crystal	symmetry	method	result
WSe2	No. 12	r²SCAN+rVV10	states at Fermi level with spin-orbit coupling 0.13 per eV per atom
SrFeAlO4	I-4	r²SCAN+U shifted to the HSE06 gap	refractive index at 589 nm (across c) 1.80; refractive index at 589 nm (along c) 1.73
Sc4Zn2Al5	No. 10	r2SCAN	nearest neighbours (Zn–Zn) 2.52 Å; nearest neighbours (Zn–Al) 2.64 Å; nearest neighbours (Al–Al) 2.72 Å; nearest neighbours (Sc–Zn) 2.86 Å
Zr2TiNiPd3As4	No. 6	r2SCAN	states at the Fermi level per eV per atom of its element (Zr 4d) 0.16; states at the Fermi level per eV per atom of its element (Ti 3d) 0.26; states at the Fermi level per eV per atom of its element (Ni 3d) 0.12; states at the Fermi level per eV per atom of its element (Pd 4d) 0.065; states at the Fermi level per eV per atom of its element (As 4s) 0.003; states at the Fermi level per eV per atom of its element (As 4p) 0.064
YAm2TaO6	No. 14	r2SCAN	electron mass (along b) 0.67 m_e; electron mass (at 17° from a) 1.1 m_e; electron mass (at 17° from the normal to the ab plane) 2.0 m_e
MnFeGe	No. 62	r2SCAN	bulk modulus 110 GPa
Y2RhAs	No. 38	r2SCAN	interband ε2 (0.5 eV) 31; interband ε2 (0.75 eV) 37; interband ε2 (1 eV) 30; interband ε2 (1.25 eV) 26; interband ε2 (1.5 eV) 17; interband ε2 (2 eV) 16
MgPd14Al	No. 123	r2SCAN	reflectance (450 nm) 61 %; reflectance (550 nm) 66 %; reflectance (633 nm) 69 %; reflectance (650 nm) 69 %
LaMg6Cu2	No. 123	r2SCAN	mean Bader charge (La) 1.43 e; mean Bader charge (Mg) 0.52 e; mean Bader charge (Cu) -2.29 e
AgRhSe2	No. 194	r2SCAN	energy of formation -0.36 eV/atom
Nd5Sb3	No. 193	r²SCAN+rVV10	permittivity at 633 nm (ε1) 4.3; permittivity at 633 nm (ε2) 12
ErMgPd	P-62m	r2SCAN	nearest neighbours (Mg–Pd) 2.70 Å; nearest neighbours (Er–Pd) 3.00 Å
NaNiIO6	No. 149	r2SCAN	hole mass (in the ab plane) 6.0 m_e; hole mass (along c) 6.8 m_e
Bi(BF4)3	No. 176	r2SCAN	gap slope with pressure 152 meV/GPa; theoretical gap slope with log volume -3.64 eV; theoretical least direct gap slope with log volume -4.09 eV; hydrostatic bulk modulus 24.0 GPa
Mg5Ni6Ga	No. 71	r2SCAN	magnetisation 0.12 T; spin polarisation at Fermi level 4 %
Sc5HfRh6	No. 65	r2SCAN	permittivity at 633 nm (ε1) -4.8; permittivity at 633 nm (ε2) 11
SbN2Te2	C2/m	r²SCAN+rVV10	states at the Fermi level per eV per atom of its element (Sb 5s) 0.30; states at the Fermi level per eV per atom of its element (Sb 5p) 0.034; states at the Fermi level per eV per atom of its element (N 2p) 0.004; states at the Fermi level per eV per atom of its element (Te 5s) 0.002; states at the Fermi level per eV per atom of its element (Te 5p) 0.74
Tl2MnCl5	No. 8	r²SCAN+U+rVV10	energy of formation -1.21 eV/atom
C2H2N4O3	No. 14	HSE06	theoretical band gap 3.25 eV
(NH4)2CuBr4·2H2O	No. 136	r²SCAN+rVV10	site moments (Cu) 0.63 μB
Sc2PdSi3	No. 191	r2SCAN	colour CIELAB (L*) 77; colour CIELAB (a*) -2; colour CIELAB (b*) 5; colour CIELAB (C*) 6
Na3PtRh3O8	R-3m	r2SCAN	energy above hull 15 meV/atom; cohesive energy 4.42 eV/atom; density 6.70 g/cm³; formation energy with spin-orbit coupling -1.227 eV/atom
MgRh2B	Pmma	r2SCAN	mean Bader charge (Mg) 1.61 e; mean Bader charge (Rh) -0.82 e; mean Bader charge (B) 0.03 e
TiPt8Cu2	No. 12	r2SCAN	states at the Fermi level per eV per atom of its element (Ti 3d) 0.59; states at the Fermi level per eV per atom of its element (Pt 5d) 0.84; states at the Fermi level per eV per atom of its element (Cu 3d) 0.20
LaAu2Zn2	P4/nmm	r2SCAN	nearest neighbours (Au–Zn) 2.51 Å; nearest neighbours (La–Zn) 3.39 Å
Bi4InTe7	P-3m1	r²SCAN+rVV10	mean Bader charge (Bi) 0.75 e; mean Bader charge (In) 0.72 e; mean Bader charge (Te) -0.53 e
PaBr11	No. 2	HSE06	theoretical least direct gap 2.90 eV; theoretical band gap with spin-orbit coupling 2.78 eV; theoretical least direct gap with spin-orbit coupling 2.85 eV
Li4NiPdO6	No. 5	r²SCAN+U shifted to the HSE06 gap	onset of direct absorption at 1 per μm 3.00 eV; theoretical onset above band gap 0.29 eV; onset of direct absorption at 10 per μm 3.10 eV; direct absorption at 589 nm 0.00 per μm; efficiency of an ideal solar cell 0.5 μm thick by direct absorption 4.0 %
Ca2NF	R-3m	r2SCAN	electron mass (in the ab plane) 0.48 m_e; electron mass (along c) 0.56 m_e
Cs2TlInCl6	No. 225	r²SCAN+rVV10	mean electron mass 0.39 m_e
NaCeAu2P2	No. 164	r2SCAN	electrons per atom (filled shells, Ce 5d) 2.1; band centre from the Fermi level (filled shells, Ce 5d) -3.86 eV; electrons per atom (filled shells, Ce 4f) 1.2; band centre from the Fermi level (filled shells, Ce 4f) -0.46 eV; electrons per atom (filled shells, Au 5d) 9.6; band centre from the Fermi level (filled shells, Au 5d) -5.36 eV
Na3MnSiO4(CO3)	No. 11	r²SCAN+U	mean Bader charge (Na) 0.89 e; mean Bader charge (Mn) 1.86 e; mean Bader charge (Si) 3.31 e; mean Bader charge (C) 2.34 e; mean Bader charge (O) -1.45 e